DFT results

ZrPdAg [P4/nmm] was studied in r2SCAN+SOC, where its density of states N(E) averaged over approximately EF ± 0.4 eV equals 0.598 states/eV per atom.
Sn3TeSe3 [P21/m] was studied in r2SCAN+rVV10, where its density of states N(E) averaged over approximately EF ± 0.4 eV equals 0.346 states/eV per atom.
An Al-on-Zn substitution in Sc4AgZn2In [R-3m] (1 out of 8) was studied in hybrid DFT (HSE06), where its density of states N(E) averaged over approximately EF ± 0.4 eV equals 0.529 states/eV per atom.
Within DFT (LDA), a Co-on-Pd substitution in L12 TiPd3 [Pm-3m] (1 out of 24) (remark: doubtful) is found to have a density of states N(E) averaged over approximately EF ± 0.4 eV of 0.372 states/eV per atom.
Within DFT (LDA), Rh3NiAl4 [P4/mmm] is found to have a density of states N(E) averaged over approximately EF ± 0.4 eV of 0.373 states/eV per atom.
Within DFT (PBEsol), GeSi6C [Amm2] is found to have a density of states N(E) averaged over approximately EF ± 0.4 eV of 0.150 states/eV per atom.
Within DFT (r2SCAN), a neutral Ga-on-As antisite in Pt5GaAs [P4/mmm] (28-atom cell) is found to have a density of states N(E) averaged over approximately EF ± 0.4 eV of 0.346 states/eV per atom.
Within DFT (r2SCAN), a neutral vacant Ni site (site 1 of 3) in La2Ni4AgP3 [P-4m2] (30-atom host supercell) is found to have a density of states N(E) averaged over approximately EF ± 0.4 eV of 0.498 states/eV per atom.
A Zn-on-Co substitution in Heusler VCo2Ga (1 out of 16) was studied in BEEF-vdW, where its density of states N(E) averaged over approximately EF ± 0.4 eV equals 0.654 states/eV per atom, its DOS spin polarization near EF equals 43.35 %, its cell spin magnetic moment equals 14.99 μB and its highest spin moment of any atom equals 1.010 μB.
A neutral vacant Au site (site 1 of 2) in Au3Ag12In [P4/mmm] (32-atom host supercell) was studied in WC, where its density of states N(E) averaged over approximately EF ± 0.4 eV equals 0.292 states/eV per atom.
Mn5Co2 [C2/c] was studied in hybrid DFT (HSE06), where its density of states N(E) averaged over approximately EF ± 0.4 eV equals 0.680 states/eV per atom.
Within MS-B86bl, a La-on-Ta substitution (site 2 of 2) in 1T'-TaTe2 [C2/m] (5.56% La-doped) (remark: doubtful: the cells may differ in a second way, such as a distortion that only some of them made, so their differences needn't come from the stated change) is found to have a density of states N(E) averaged over approximately EF ± 0.4 eV of 0.417 states/eV per atom.
Within r2SCAN-L, Sr2Ca2FePtO8 [Amm2] is found to have a density of states N(E) averaged over approximately EF ± 0.4 eV of 0.204 states/eV per atom, a DOS spin polarization near EF of -1.25 % and a highest spin moment of any atom of 3.044 μB.
Within DFT (PBEsol), Br substituting for S (next to 3 Ba and 3 Y) in BaY2S3 [P-3m1] (16.7% Br) is found to have a density of states N(E) averaged over approximately EF ± 0.4 eV of 0.435 states/eV per atom.
Within AM05, a neutral Mg antisite on the Co site (site 4 of 4) in Mg3HfCo8 [P3m1] (36-atom host supercell) is found to have a density of states N(E) averaged over approximately EF ± 0.4 eV of 1.126 states/eV per atom, a DOS spin polarization near EF of -38.98 %, a cell spin magnetic moment of 22.74 μB and a highest spin moment of any atom of 1.229 μB.
Within DFT (r2SCAN), Nb substituting for Ti (3-fold site) in Ti8CN4 [R-3m] (1 in 16) is found to have a density of states N(E) averaged over approximately EF ± 0.4 eV of 0.511 states/eV per atom.
Within r2SCAN+SOC, neutral B at an interstitial site in SrYPt2P2 [P-3m1] (24-atom host supercell) is found to have a density of states N(E) averaged over approximately EF ± 0.4 eV of 0.327 states/eV per atom.
Within OFR2, MoSi2-type Ti2Pd [I4/mmm] is found to have a density of states N(E) averaged over approximately EF ± 0.4 eV of 0.745 states/eV per atom.
HfZrCSb [P6_3mc] was studied in v2-sregTM, where its density of states N(E) averaged over approximately EF ± 0.4 eV equals 0.457 states/eV per atom.
Ti4NbMo3C4 [R3m] was studied in OFR2, where its density of states N(E) averaged over approximately EF ± 0.4 eV equals 0.795 states/eV per atom.
Within HSE12s, LaAu5Ga2Sn [P4/mmm] is found to have a density of states N(E) averaged over approximately EF ± 0.4 eV of 0.337 states/eV per atom.
A Fe-on-Pt substitution in MgPt2In [P4/mmm] (1 out of 16) was studied in DFT (r2SCAN), where its density of states N(E) averaged over approximately EF ± 0.4 eV equals 0.308 states/eV per atom, its DOS spin polarization near EF equals -3.03 %, its cell spin magnetic moment equals 2.127 μB and its highest spin moment of any atom equals 2.746 μB.
Within r2SCAN+SOC, Ca2Au4Ga3Sn [C222] is found to have a density of states N(E) averaged over approximately EF ± 0.4 eV of 0.375 states/eV per atom.
Within optB88-vdW, BaCa2Mg2Sn2 [R-3m] is found to have a density of states N(E) averaged over approximately EF ± 0.4 eV of 0.253 states/eV per atom.